Compound & Space group & System & Method & DOS near E$_F$ (about ±0.2 eV) [states/eV per atom] \\
\hline
ordered Si$_{0.5}$Ge$_{0.25}$Sn$_{0.25}$ & R3m, no. 160 & (0001) plane strained biaxially by +1.6% & AM05 & 0.033 \\
La$_3$Sb$_2$Te & P$\bar{3}$m1, no. 164 & at the lattice parameters of Y$_3$Sb$_2$Te & SG4 & 0.322 \\